First-principles data

Formula  Space group  Theory  Remark  Total energy with respect to the R-3m structure [meV per atom]
Bi2Se3  C2/c  r2SCAN  doubtful: it includes the strain energy of another functional's geometry  88.62